Simulation summary

[DFT (r2SCAN)] MgIrAgIn (F-43m, cubic): theoretical E_gap = 0.00 eV
[r2SCAN+D3(BJ)] C4H12Si (Pnma, orthorhombic), 8 GPa: harmonic mean of the directional hole effective masses = 1.291 m0
[rSCAN] In3Al2N3As2 (Cm): electronic density of states near the Fermi level (within about 0.2 eV) = 0.053 states/eV per atom
[DFT (r2SCAN)] Ga6BAs7 (R3m, rhombohedral): formation energy per atom = -0.31 eV atom⁻¹
[mBEEF] Au4SnGeSb2 (P2/m, monoclinic): electronic density of states near the Fermi level (within about 0.4 eV) = 0.402 states/eV per atom
[r2SCAN-L] AgAu5In2 (Pmm2, orthorhombic), lattice fixed to that of CoAu5In2: electronic density of states near the Fermi level (within about 0.2 eV) = 0.312 states/eV per atom
[rMS-RPBEl] Ti2PdNi3Al2 (P3m1, trigonal), uniaxial strain ε = +2% along [1-100]: theoretical E_gap = 0.00 eV
[AM05] InN (P4_2/mnm, tetragonal), (001) biaxial strain, ε = -0.5%: energy relative to the unstrained structure = 0.535 meV per atom, average of the two in-plane principal stresses (tension taken as positive) = -0.798 GPa